Calculated properties

Compound & Symmetry & Theory & Remark & Total magnetic moment per atom [Bohr magnetons per atom] \\
\hline
TcSc$_{2}$Si & Fm-3m & DFT (r2SCAN) & - & 0.00 \\
Ag$_{2}$TmAsS$_{4}$ & Cm & r2SCAN+rVV10 & 4f moments left out & 0.00 \\
LiYAl2 & F-43m & DFT (r2SCAN) & - & 0.00 \\
BiThO$_{6}$I & P2$_{1}$/c & r2SCAN+D4 & - & 0.00 \\
Al$_{4}$In$_{5}$Mg$_{3}$C$_{4}$ & P-3m1 & r2SCAN+rVV10 & - & 0.00 \\
Y$_{3}$C$_{5}$ & Cmmm & DFT (r2SCAN) & - & 0.00 \\
tetradymite Bi2Te2S & R-3m & DFT (r2SCAN) & - & 0.00 \\
AgGeBSe$_{4}$ & Pc & r2SCAN+rVV10 & - & 0.00 \\
BiPd & P6$_{3}$/mmc & DFT (r2SCAN) & - & 0.00 \\
Rb2NaLuF6 & Fm-3m & DFT (r2SCAN) & - & 0.00 \\
CuPdLiGe & F-43m & DFT (r2SCAN) & - & 0.00 \\
ScBaCsBr$_{6}$ & P2$_{1}$ & r2SCAN+rVV10 & - & 0.00 \\